At the r2SCAN on r2SCAN+rVV10 geometries level, a surface Zr atom (bonded to 6 O, and to O of the adsorbate; 1.1 Å below the adsorbate-free surface's top heavy atom) beside reacted SOCl2 (split into ClOS (on O and Zr) and Cl (on Zr)) on bare monoclinic ZrO2(-111) (coverage 0.75 per nm²) (remark: other products may be lower) shows an atoms-in-molecules (AIM) charge on Zr in the ground state of 2.67 e and a Bader charge of Zr with the core hole (hole charge included) of 2.71 e.